| Crystal | Space group | System | Functional | Result |
|---|---|---|---|---|
| orthorhombic IrRu(001) surface | Pmmn | 4.7 Å thick film | GGA-PBE | work function 4.87 eV |
| Pt4Pd | C2/m | (100) surface, 4.0 Å film | PW91 | density of states within about 0.2 eV of the Fermi level 1.879 states/eV per atom |